Compound & Case & Method & Remark & Result \\
\hline
reaction Rh(CH2CHCHCH2)(Cp)* → Rh(cyclo[CCHCHCHCH])(CH2CHCHCH2)* + H* on Rh(111) precovered with 7.6 CO per nm² & slab cell with a surface area of 1.57 nm² & harmonic transition-state theory on r2SCAN+rVV10//rev-vdW-DF2 & the same calculation in rev-vdW-DF2 missed its lab check on clean surfaces' barriers; the barrier may be too low, as DFT didn't follow the whole path; the slab's lower magnetic state isn't used; may be too fast, as any rise to the separated fragments isn't counted & log10(s$_r$) at 300 °C, with s$_r$ the reactive sticking coefficient without blocking by the layer 0.0 \\
*MoOF$_4$ → *MoF$_4$ + *O on C$_2$H$_5$*-precovered Mo(110), 3.6 C$_2$H$_5$* nm⁻² & slab cell with a surface area of 1.12 nm² & harmonic transition-state theory on rev-vdW-DF2 & this method missed its lab check on clean surfaces' barriers; may be too fast, as any rise to the separated fragments isn't counted & log10(s$_r$) at 300 °C, with s$_r$ the reactive sticking coefficient without blocking by the layer 0.0 \\
dissociation of adsorbed SiHCl$_3$ into adsorbed SiHCl$_2$ and adsorbed Cl on the Si-terminated (011) surface of IrSi (b < a < c setting) precovered with 19.1 Ir per nm² & slab cell with a surface area of 1.57 nm² & harmonic transition-state theory on rev-vdW-DF2 & this method missed its lab check on clean surfaces' barriers; the surface itself rearranges; the saddle is mainly another motion than the bond's breaking & log10 γ at 300 °C, γ = reaction probability per gas-surface collision -0.4 \\
HCHO* dissociation to CH$_2$* + O* on Cl/Ir(111) with 7.8 Cl atoms/nm² & slab cell with a surface area of 1.03 nm² & harmonic transition-state theory on optB88-vdW//rev-vdW-DF2 & the same calculation in rev-vdW-DF2 missed its lab check on clean surfaces' barriers; the barrier may be too high, as the path starts above the reactants' lowest state; the search may have missed a lower arrangement of the layer; a lower path, on which other bonds change too, may exist & log10(s$_r$) at 300 °C, with s$_r$ the reactive sticking coefficient without blocking by the layer -20.6 \\